Simulation summary

When BiMnSe₂Cl (C2/m) is calculated with r2SCAN+rVV10, the hole mass along the a-axis is 0.45 m0, the hole effective mass along the b axis is 0.53 m0 and the out-of-plane hole effective mass (⊥ ab) is 5.6 m0. We ran DFT (r2SCAN) on VNi₉Si₂ (P4/mmm) and found that its real part of the dielectric function at 633 nm is -10 and its ε″(633 nm) is 35. When Cs3Pm3PaS8 (R-3m) is calculated with r2SCAN+rVV10, the abs(m_s) on Pa (SOC, no 4f moments) is 0.88 μ_B and the total spin moment without the 4f contribution (with SOC) is 0.95 μB per formula unit. When CrTiO₄ (C2/m) is calculated with r2SCAN+U, the magnetisation μ_0M is 0.34 T.